WReS₄ (P6̄m2, No. 187); MACE-MPA-0 (machine-learned potential) (remark: doubtful: it includes the strain energy of another functional's geometry); E_form: -0.57 eV atom⁻¹